Al5GaRh6 (Cmmm, orthorhombic) / DFT (r2SCAN) / Rh 4d PDOS at E_F (states/eV/Rh atom) 0.31 / Ga 4s PDOS at E_F (states/eV/Ga atom) 0.006 / Ga 4p PDOS at E_F (states/eV/Ga atom) 0.14 / Al 3p PDOS at E_F (states/eV/Al atom) 0.13
CsSnI3 (Pnma) / r2SCAN+rVV10 / m_e* 0.25 m_e